HSE06 run on diamond cubic Si [Fd-3m], interstitial Nb, charge +2, spin 3/2, about Td symmetry, nucleus: Si with 4 Si at 2.36 Å, 9.73 Å from the atom with the most spin, mean of 12 alike (remark: sensitive to the k-mesh) finished: net spin on the atom (in its Voronoi cell) = 0.002 electrons, net p spin on the atom (in its PAW sphere) = 0.001 electrons
r2SCAN on HSE06 geometries run on C-type yttrium oxide, O self-interstitial (Oᵢ), charge +1, spin 1/2, about C1 symmetry, nucleus: Y with 7 O at 2.18 to 2.33 Å, 2.31 Å from the atom with the most spin finished: net spin on the atom (in its Voronoi cell) = -0.006 electrons